DFT results

Crystal, Space group, Case, Method, Remark, "Closest antimony–oxygen distance, charge state +3 [Å]", "Sb displacement from the ideal lattice site, charge state +3 [Å]", "Closest antimony–oxygen distance, charge state +1 [Å]", "Sb displacement from the ideal lattice site, charge state +1 [Å]"
ordered Mg0.5Zn0.5O, Pmc2_1, "zinc-site antimony, ordered alloy", DD-RSH-CAM, this charge state isn't settled, 1.89, 0.27, 2.07, 0.06